Simulation summary

compound & space group & case & method & remark & result \\
\hline
magnesium zinc arsenide (Mg$_{2}$ZnAs$_{2}$) & Ibam & lattice fixed to that of Mg$_{2}$ZnSb$_{2}$ & HSE & doubtful & calculated smallest direct gap 0.274 eV \\
cesium rubidium silver telluride (CsRbAg$_{6}$Te$_{4}$) & C2/m & +1.6% axial strain along [001] at fixed cross-section & GGA-PBEsol & doubtful: the result may have an error that comes from the set-up or the analysis & m$_{h}$* (harmonic average over directions) 0.484 m0 \\
zinc molybdenum fluoride (ZnMoF$_{6}$) & R$\bar{3}$ & - & r²SCAN & - & maximum local spin moment 1.714 μ_B \\
LuCuO3 & Pm-3m & on the lattice of LaCuO3 & PBEsol+DMFT & - & largest long-lived d-shell local moment in the paramagnetic state 0.104 μ_B; highest instantaneous on-site magnetic moment of the d electrons 0.947 μ_B; QP mass enhancement 1.318 \\
Fe5Ga & C2/m & spins ferromagnetic & r2SCAN+rVV10 & - & near-Fermi-level density of states (DOS, window half-width ≈ 0.2 eV) 0.483 states/eV per atom; near-E$_{F}$ spin polarization -23.55 %; maximum local spin moment 2.736 μ_B \\
In$_{2}$CF$_{2}$ & P$\bar{3}$m1 & - & r²SCAN & - & bulk modulus K 129 GPa \\
Ga$_{2}$PSb & Pmc2$_{1}$ & - & HLE17 & - & calculated band gap 0.4 eV \\
Nb5Mn & P4/mmm & +2% uniaxial strain along [100] & PET-OMat-S (machine-learned potential) & - & atomic volume 17 Å³ per atom \\
cesium rubidium iron fluoride (Cs$_{2}$RbFeF$_{6}$) & I4/m & FM state & LDA+U & - & maximum local spin moment 4.281 μ_B \\
Sr$_{2}$TaNO$_{3}$ & Immm & +3% biaxial strain in (001), no Poisson relaxation & GGA-PBEsol & - & average of the two in-plane principal stresses (tension taken as positive) 9.355 GPa \\
In$_{2}$Ga$_{3}$AsSb$_{4}$ & R3m & - & PET-OMat-S (machine-learned potential) & - & elastic tensor component C$_{44}$ 20.74 GPa; Poisson's ratio from the Hill-averaged bulk and shear moduli 0.264; Vickers hardness (empirical model) 3.532 GPa; longitudinal wave velocity of the polycrystalline aggregate 3.699 km s⁻¹; speed of sound (shear waves, polycrystal) 2.096 km s⁻¹; θ$_{D}$ from elastic constants 220.4 K \\
intermetallic V$_{5}$Co & Cmmm & - & MEAM (force field) & - & atomic volume 13 Å³ per atom \\
Ge$_{6}$Se$_{5}$Te & C2/m & 4 GPa & MS2 & - & atomic volume 21 Å³ per atom \\
cubic BaTiO3 & Pm-3m & - & r²SCAN & - & 50th-percentile optical transition energy 6.281 eV \\
Mg2CuAl & P63/mmc & - & SevenNet-l3i5 (machine-learned potential) & - & G$_{VRH}$ 23.11 GPa; Hill-averaged Young's modulus 62.04 GPa; elastic tensor component C$_{11}$ 102.7 GPa; elastic tensor component C$_{12}$ 64.07 GPa; elastic tensor component C$_{13}$ 40.35 GPa; elastic tensor component C$_{33}$ 99.38 GPa \\
intermetallic NbAu & P4/mmm & under biaxial strain of +2% in the (001) plane & DFT-LDA & - & atomic volume 17 Å³ per atom \\
C$_{4}$O$_{2}$S$_{4}$ & P2$_{1}$/c & 1 GPa & r2SCAN+D3(BJ) & - & conduction-band effective mass 2.74 m0 \\
intermetallic MnFe$_{2}$Al & P4/mmm & - & GGA-PBEsol & without LO-TO splitting & maximum zone-center phonon frequency (no LO-TO splitting) 392 1/cm \\
PbGeP$_{2}$ & I$\bar{4}$2d & - & PET-MAD-S 1.6 (machine-learned potential) & - & elastic tensor component C$_{11}$ 111.0 GPa; elastic tensor component C$_{12}$ 56.04 GPa; elastic tensor component C$_{13}$ 37.64 GPa; elastic tensor component C$_{33}$ 42.41 GPa; elastic tensor component C$_{44}$ 18.01 GPa \\
Cd$_{5}$HgS$_{3}$Te$_{3}$ & Cm & - & HSE & - & atomic volume 30 Å³ per atom \\
Cr3GaC2 & P63/mmc & - & HSE & - & magnetic moment per atom 1.1 μ_B/atom \\
hafnium tungsten oxide (Hf$_{7}$W$_{6}$O$_{30}$) & P3 & - & vdW-DF3-opt1 & - & atomic volume 14 Å³ per atom \\
BaCa3S4 & Cmmm & - & r²SCAN & - & bulk modulus K 56 GPa \\
C$_{3}$H$_{5}$Br$_{5}$NNb & Pna2$_{1}$ & - & HSE06+D3(BJ) & - & ΔH$_{f}$ -0.5 eV atom⁻¹ \\